r²SCAN gives Y3Pt4 in R-3, No. 148 a states at Fermi level with spin-orbit coupling of 0.36 per eV per atom and a cohesive energy with spin-orbit coupling of 5.93 eV/atom. r²SCAN gives Sc4IrZnGa2 in R-3m, No. 166 a states at Fermi level with spin-orbit coupling of 0.42 per eV per atom. r²SCAN+rVV10 predicts that La2RhBi4 in P-4m2, No. 115 has a states at Fermi level with spin-orbit coupling of 0.76 per eV per atom. r²SCAN predicts that PaRu3H in Pm-3m, No. 221 has a states at Fermi level with spin-orbit coupling of 0.67 per eV per atom. r²SCAN predicts that Cu7Au4Ge in P-1, No. 2 has a states at Fermi level with spin-orbit coupling of 0.31 per eV per atom. r²SCAN predicts that RuIr3Si2 in Pmc2_1, No. 26 has a states at Fermi level with spin-orbit coupling of 0.40 per eV per atom and a cohesive energy with spin-orbit coupling of 6.24 eV/atom. r²SCAN predicts that AuGaGe in P6_3mc, No. 186 has a states at Fermi level with spin-orbit coupling of 0.24 per eV per atom. r²SCAN gives LaAu2InAl in P4/nmm, No. 129 a states at Fermi level with spin-orbit coupling of 0.57 per eV per atom. r²SCAN gives YPtZn2Al in Imm2 a states at Fermi level with spin-orbit coupling of 0.48 per eV per atom and a cohesive energy with spin-orbit coupling of 3.87 eV/atom. r²SCAN predicts that ThMgGe2 in I4/mmm, No. 139 has a states at Fermi level with spin-orbit coupling of 0.09 per eV per atom. r²SCAN predicts that YAuZn2Al in Imm2, No. 44 has a states at Fermi level with spin-orbit coupling of 0.44 per eV per atom. r²SCAN+rVV10 predicts that CsAmSe2 in P6_3/mmc, No. 194 has a states at Fermi level with spin-orbit coupling of 0.68 per eV per atom. r²SCAN+rVV10 predicts that Na3InPu3Se8 in R-3m, No. 166 has a states at Fermi level with spin-orbit coupling of 0.76 per eV per atom. r²SCAN gives PtSiBi in C2/m a states at Fermi level with spin-orbit coupling of 0.31 per eV per atom. r²SCAN predicts that Pt5Zn2Sn in Pbam, No. 55 has a states at Fermi level with spin-orbit coupling of 0.18 per eV per atom. r²SCAN predicts that Au4ZnAl in C2/c, No. 15 has a states at Fermi level with spin-orbit coupling of 0.26 per eV per atom.